We ran r2SCAN ΔSCF on a Cu–Y defect pair (Cu(i)–Y(Hf)) in monoclinic hafnium dioxide (charge +2, atom: O with 1 Cu at 1.82 Å, 2 Hf at 2.18 to 2.19 Å and 1 Y at 2.33 Å, 1.8 Å from the defect) (remark: such values missed their lab check; less sure, as charge may have moved towards the hole) and found that its core-level O 1s binding-energy shift (relative to the same site in the perfect crystal) is 1.09 eV, its core-level O 1s binding-energy shift (relative to the mean over O's sites in the perfect crystal) is 0.85 eV and its final-state (screening) part of the O 1s shift (relative to the same site in the perfect crystal) is -0.54 eV.
When gaseous In(Me-amd)2 (name: bis(N,N'-dimethylacetamidinato)indium) is calculated with ωB97M-V//ωB97X-D3(BJ) (remark: not checked against measurements), the adiabatic ionization energy is 4.79 eV.
When an ordered monolayer of the amine C18H39N (R-NH2 → RNH2*, R = octadecyl) on bare Ti(0001) (3.85 molecules per nm², 2 per cell) is calculated with r2SCAN+rVV10 on rev-vdW-DF2 geometries (remark: not checked against measurements; r2SCAN+rVV10's magnetism here may be an artefact), the work function of the uncoated surface is 4.62 eV.
We ran DD-PBE0 on HSE06 geometries on a F interstitial neighboring vanadium incorporated on the Si sublattice in 4H-carborundum (4H polytype, charge -2, spin 1, on the hexagonal site of Si, about Cs symmetry, nucleus: Si with 4 C at 1.82 to 1.90 Å, 3.11 Å from the atom with the most spin, mean of 2 alike) (remark: the isotropic part lacks core polarization) and found that its isotropic ²⁹Si hyperfine coupling a is -12.7 MHz and its axial ²⁹Si hyperfine coupling b (A∥ = a + 2b) is -0.67 MHz.
We ran transition-state theory with Eckart tunneling on ωB97M-V//ωB97X-D3(BJ) on the gas-phase protolysis Pt(CH3)CpCl2 + HCl → PtCpCl3 + CH4 (remark: this method missed its lab check on rates) and found that its log10 of the reaction probability per collision (100 °C, high-pressure limit) is -27.0, its log10 of the reaction probability per collision (200 °C, high-pressure limit) is -22.0, its log10 of the reaction probability per collision (300 °C, high-pressure limit) is -18.8 and its log10 of the reaction probability per collision (400 °C, high-pressure limit) is -16.5.
When the step along [1-11] on the (110) surface of moly disilicide (C11b structure, unreconstructed, monolayer-high step) is calculated with RPBE on rescaled PBEsol geometries (remark: the same calculation in r2SCAN+rVV10 missed its lab check), the step formation energy per length (extrapolated to an isolated step from terraces 5.9 to 13.7 Å wide) is 86.0 meV/Å.
We ran HSE06 on r2SCAN geometries on an In atom (bonded to 6 O; 2.66 Å from the defect) at interstitial H (charge -1; as a hydroxyl; nearest metals Ga at 2.5 Å, In at 2.7 Å, Ga at 2.7 Å, Ga at 2.9 Å and Ga at 2.9 Å) in amorphous In-Ga-O with In:Ga = 1:5 (remark: such values missed their lab check, which had only other elements; a learned potential made the glass; metals trap two of the electrons, and in HSE06 such forms are almost never as stable as charge +1) and found that its quadrupole coupling C_Q of ¹¹⁵In is -279 MHz.
When the product complex of the gas-phase ligand exchange MoO(CH3)2Cl2 + Al(CH3)3 → MoO(CH3)3Cl + Al(CH3)2Cl (singlet) is calculated with ωB97X-V, the Mo-Cl distance (bond that the reaction breaks) is 2.95 Å, the Mo-Cl Mayer bond order (bond that the reaction breaks) is 0.36, the Al-C distance (bond that the reaction breaks) is 4.07 Å, the Al-C Mayer bond order (bond that the reaction breaks) is 0.00, the Mo-C distance (bond that the reaction forms) is 2.11 Å and the Mo-C Mayer bond order (bond that the reaction forms) is 1.12.
When Ta on Hf's site in HfZrO4 [Pc] (polar orthorhombic phase, Hf and Zr in alternate (001) planes, charge -1, spin 1, about C1 symmetry, nucleus: Hf with 7 O at 2.05 to 2.27 Å, 3.53 Å from the atom with the most spin) is calculated with DD-PBE0 on HSE06 geometries, the net spin on the atom (in its Voronoi cell) is 0.006 electrons.
When an O atom (bonded to 1 In, 1 Ga and 1 Zn; to 2 In, 1 Ga and 1 Zn without the defect; 2.90 Å from the defect) at interstitial H (charge -1; as H on metal; nearest metals Zn at 1.7 Å, In at 1.9 Å, In at 2.2 Å, In at 2.8 Å and In at 3.2 Å) in In-Ga-Zn oxide (amorphous, 3:1:2 metal atomic ratio) is calculated with HSE06 on r2SCAN geometries (remark: such values missed their lab check; a learned potential made the glass; usually not the lowest form at this charge), the quadrupole coupling C_Q of ¹⁷O is 2.85 MHz.
We ran r2SCAN+rVV10 on the reaction O-Cu(dmap)* + H2 → O-CuH* + Hdmap (co-reactant's ligand exchange; following O-H* + Cu(dmap)2 → O-Cu(dmap)* + Hdmap; the grafted Cu is bonded to one O and one OH of the surface; dmap = 1-dimethylamino-2-propoxo) on SiO2(101) surface (α-cristobalite) bearing 4.9 OH/nm² as single silanols (1.63 nm² slab cell) (remark: the reference surface relaxed to a lower form) and found that its H-O distance at the transition state (a bond that the reaction forms) is 1.21 Å, its Cu-H distance at the transition state (a bond that the reaction forms) is 1.72 Å, its H-H distance at the transition state (a bond that the reaction breaks) is 1.07 Å, its Cu-O distance at the transition state (a bond that the reaction breaks) is 1.98 Å, its Cu-N distance at the transition state (a bond that the reaction breaks) is 2.08 Å and its lower bound on the transition state's imaginary frequency is 1223 cm-1.
When Ta at the coincidence interface of Ru(0001) with N-terminated WC-type TaN(0001) (one solute atom per 1.01 nm², matched at 16:13 surface cells, rotated by 13.9°, TaN strained by 2.2% and 2.2%) is calculated with DFT (r2SCAN) (remark: not checked against measurements; an idealized interface, with no sites tried inside the TaN; the fracture surfaces are metastable), the free-surface segregation energy from a substitutional site in bulk Ru (negative if bound) (solute on the TaN fracture surface) is -1.37 eV.